First-principles data

a rearranged form of bare β-Si3N4(0001), after replacing 2 N by 3 O at 2.7 places per nm² (surface unit cell of 1.50 nm²) was studied in rev-vdW-DF2//r²SCAN+rVV10 (remark: a rebuilt layer, which a real surface needn't reach), where its shift of the vacuum level from the unmodified surface (against the potential deep in the slab) equals 0.21 eV.
An O atom (neighbours Zn at 1.95 Å (which has 5 O), In at 2.09 Å (4 O), In at 2.21 Å (6 O); 2.86 Å from the defect) at an O vacancy (charge +1; the missing O was bonded to 3 In and 1 Zn; nearest metals In at 2.2 Å, In at 2.2 Å, Zn at 2.7 Å, In at 2.8 Å and Zn at 3.7 Å) in amorphous In-Ga-Zn oxide (In:Ga:Zn = 10:1:1) was studied in LAK on r²SCAN geometries (remark: a learned potential made the glass; this form is never the stable one in HSE06), where its net s spin on the atom (in its PAW sphere) equals 0.008 electrons and its net p spin on the atom (in its PAW sphere) equals 0.099 electrons.
a lone Mg atom on free-standing graphene with a 4-vacancy cluster comprising one C site and its three adjacent sites was studied in r²SCAN+rVV10 (remark: this method missed its lab check), where its binding energy (at its deepest site, against the free atom, positive if bound) equals 1.57 eV, its energy relative to the free atom (at the transition state for passing through) equals -1.57 eV, its energy relative to bulk Mg (at its deepest site) equals 0.24 eV, its energy relative to bulk Mg (at the transition state for passing through) equals 0.24 eV, its energy relative to an adatom on the pristine sheet (at its deepest site) equals -1.43 eV and its energy relative to an adatom on the pristine sheet (at the transition state for passing through) equals -1.43 eV.
Within transition-state theory with Eckart tunneling on CCSD(T)//ωB97X-D3(BJ) (ωB97X-V for some structures), the gas-phase oxidative-addition pathway from Ru(C6H6) + H2O to RuH(C6H6)(OH) (remark: the same calculation in ωB97M-V missed its lab check on rates; needs a change of spin, so may be far slower; may be far slower at low pressure; its basis overbinds saddles with such heavy atoms, so the barrier is probably too low) is found to have a log10 of the rate constant in cm³ molecule⁻¹ s⁻¹ (100 °C, singlet path, high-pressure limit) of -14.8, a log10 of the rate constant in cm³ molecule⁻¹ s⁻¹ (200 °C, singlet path, high-pressure limit) of -14.5, a log10 of the rate constant in cm³ molecule⁻¹ s⁻¹ (300 °C, singlet path, high-pressure limit) of -14.2 and a log10 of the rate constant in cm³ molecule⁻¹ s⁻¹ (400 °C, singlet path, high-pressure limit) of -14.0.
A C atom (in C6H17HfN2Se; bonded to 2 H, N and C; one of 2 alike) of the adsorbed product of the step O-Hf(NEtMe)3* + H2Se → O-Hf(NEtMe)2(SeH)* + HNEtMe (earlier: Hf(NEtMe)4 binds at O-H and loses NEtMe as HNEtMe) on α-cristobalite SiO2(101) with 4.9 single silanols per nm² (coverage 0.61 per nm²) was studied in PBEsol ΔSCF on r²SCAN+rVV10 geometries (remark: not checked against measurements; the product may have lower forms), where its core-level C 1s binding-energy shift (relative to C bonded to 2 H, N and C in gaseous Hf(NEtMe)4) equals -0.29 eV.
the aqueous cleavage of the Si-Si bond of SiH2-Si on an edge of a ten-atom cage cut from silicon and capped with H, as on a (100) face (a cluster model of silicon) by water (3 further explicit waters, in pure water, direct path with no adduct) was studied in ωB97M-V/SMD//B3LYP-D4 (remark: this method missed its lab check; rough, as its top isn't a saddle), where its Gibbs energy barrier at 25 °C (largest rise from the reactants or any minimum reached first) equals 121.6 kJ/mol and its log10 of the Eyring rate per bond in s⁻¹ (25 °C, in pure water) equals -8.5.
Se on C's site in C [Fd-3m] (in its lowest form at each charge) was studied in HSE06 hybrid DFT (remark: it may have changed its form), where its change in formation energy at +1% strain under uniaxial stress along [110] in the most favourable orientation (charge +1, Fermi level at the valence band top) equals -402 meV.
Within r2SCAN meta-GGA, an O atom (bonded to 1 Ga and 2 Zn; 3.35 Å from the defect) at interstitial H (charge +1; as a hydroxyl; nearest metals Ga at 2.5 Å, Zn at 2.6 Å, In at 2.8 Å, In at 2.8 Å and In at 3.0 Å) in amorphous In-Ga-Zn-O (In:Ga:Zn = 2:2:1) (remark: such values missed their lab check; a learned potential made the glass) is found to have a quadrupole coupling C_Q of ¹⁷O of 3.40 MHz and a field-gradient asymmetry η of 0.71.
Within scalar-relativistic r²SCAN, the K–Rh pair (neutral atoms, isolated) (screened-to-unscreened ratio of the internuclear potential, for the lowest state found) (remark: not checked against measurements) is found to have a screening function (0.25 Å apart) of 0.183, a screening function (0.3 Å apart) of 0.146, a screening function (0.35 Å apart) of 0.117, a screening function (0.4 Å apart) of 0.0927, a screening function (0.45 Å apart) of 0.0750 and a screening function (0.5 Å apart) of 0.0615.
Within rev-vdW-DF2, the reaction Ta(CH3NCH2)* → Ta* + CH3NCH2* on N-terminated ε-TaN(10-11) (remark: this method missed its lab check) is found to have an activation barrier from the adsorbed reactant of 1.43 eV.
COOH* on Ir(111) was studied in rev-vdW-DF2 (remark: this method missed its lab check), where its formation energy (against H2O(g), CH4(g) and H2(g)) equals 1.02 eV.
Within r²SCAN+rVV10, one H2O molecule in Si32P4O74 model of phosphosilicate glass with one phosphorus atom per eight silicon atoms (at rest in the deepest energy well of a single cell, centered 2.3 Å from the closest atom of the undisturbed matrix, with a closest contact of 2.00 Å between H and O) (remark: the glass is a bond-switching model) is found to have a Bader charge of the molecule of 0.02 e, a longest bond length in the molecule of 0.987 Å, a largest displacement of an atom of the glass of 0.42 Å and a strain energy of the glass of 1.02 eV.
the gas-phase oxidative addition Rh(CH2CHCH2)(CO)2 + Si2H6 → Rh(CH2CHCH2)(SiH3)2(CO)2 was studied in transition-state theory with Eckart tunneling on PW6B95-D3(BJ)//ωB97X-D3(BJ) (remark: the same calculation in ωB97M-V missed its lab check on rates; may be far slower at low pressure), where its log10 of the rate constant in cm³ molecule⁻¹ s⁻¹ (100 °C, high-pressure limit) equals -19.1, its log10 of the rate constant in cm³ molecule⁻¹ s⁻¹ (200 °C, high-pressure limit) equals -18.2, its log10 of the rate constant in cm³ molecule⁻¹ s⁻¹ (300 °C, high-pressure limit) equals -17.6 and its log10 of the rate constant in cm³ molecule⁻¹ s⁻¹ (400 °C, high-pressure limit) equals -17.2.
Within r²SCAN+rVV10, polar orthorhombic (Pca21) ZrO2 with Y on 12.5% of the cation sites and compensating vacancies on 3.12% of the O sites, with the dopants filling adjacent cation planes in turn, normal to the polar phase's b axis (unstressed Zr28Y4O62 supercell, single-domain, long axis labelled 1, positive 3 along the polarization relative to the fluorite parent phase) (remark: the polar phase is strongly distorted) is found to have a clamped-ion elastic constant C33 of 420 GPa.
Within DFT-LDA, oxygen-deficient Ba-doped rutile TiO2 (1 Ti-site Ba and 1 O vacancy in 12 f.u.) (most stable configuration found, fully relaxed cell, P1 symmetry, parent rutile axes a ≤ b, monodomain response at 0 K and fixed strain) (remark: the same calculation in r2SCAN+rVV10 missed its lab check; the rutile cell is probably only metastable; the rutile cell is partly reconstructed; the rutile cell can't hold a distortion that may lower it; seems to include a switch that may be irreversible; the cell is polar, so this may be a frozen ferroelectric's response; undoped rutile TiO2 comes out much too soft) is found to have a permittivity between fields of ±1 MV/cm (along c) of 187, a polarization induced by 1 MV/cm (along c, in the stiffer sense) of 9.79 μC/cm², an energy density stored at 1 MV/cm (along c, in the stiffer sense) of 4.86 J/cm³, a polarization induced by 1 MV/cm (along c, in the softer sense) of 23.07 μC/cm² and an energy density stored at 1 MV/cm (along c, in the softer sense) of 10.68 J/cm³.
An O atom (bonded to 1 In and 3 Zn; 2.46 Å from the defect) at an O vacancy holding one H (charge +1; as H on metal; the missing O was bonded to 1 Ga and 2 Zn; nearest metals Ga at 1.7 Å, Zn at 1.8 Å, Zn at 2.4 Å, Zn at 3.3 Å and Zn at 3.4 Å) in reduced-density amorphous InGaZnO4 (ρ = 5.53 g cm⁻³) was studied in LAK on r²SCAN geometries (remark: such values missed their lab check; a learned potential made the glass), where its quadrupole coupling C_Q of ¹⁷O equals -3.25 MHz.